DFT results

[optB88-vdW//rev-vdW-DF2] HCOOH* dissociation to CHOH* + O* on CO/Mo(321) with 9.0 CO species/nm², 1.11 nm² surface supercell (remark: the same calculation in rev-vdW-DF2 missed its lab check on clean surfaces' barriers; the layer has a lower arrangement that the search missed; the barrier may be too high, as the path starts above the reactants' lowest state; the layer rearranges into a higher form than its reference, and a lower one may exist; the search may have missed a lower arrangement of the layer): ΔETS relative to the clean surface (gas-phase reference for both) = 0.48 eV
[optB88-vdW//rev-vdW-DF2] the reaction Rh(C2H4)2(acac)* → Rh(CH3C(O)CHC(CH2)O)(C2H4)2* + H* on Rh(211) precovered with 5.6 CH3 per nm², 1.78 nm² cell, acac: acetylacetonate (remark: the same calculation in rev-vdW-DF2 missed its lab check on clean surfaces' barriers; it binds differently on the clean surface): ΔETS relative to the clean surface (gas-phase reference for both) = 2.08 eV
[r2SCAN+rVV10//rev-vdW-DF2] HCOOH(ads) → CHOH(ads) + O(ads) on Ir(111) at a Cl precoverage of 7.8 nm⁻², 1.03 nm² surface supercell (remark: the same calculation in rev-vdW-DF2 missed its lab check on clean surfaces' barriers; the layer rearranges into a higher form than its reference, and a lower one may exist; the search may have missed a lower arrangement of the layer; it binds differently on the clean surface): ΔETS relative to the clean surface (gas-phase reference for both) = 1.28 eV
[rev-vdW-DF2] reaction Ru(tmm)(CO)3* → Ru(tmm)(CO)2* + CO* on Ru(10-15) precovered with 8.9 CO per nm², 1.69 nm² cell, tmm: trimethylenemethane (remark: this method missed its lab check on clean surfaces' barriers; the clean surface's value is doubtful): ΔETS relative to the clean surface (gas-phase reference for both) = 2.02 eV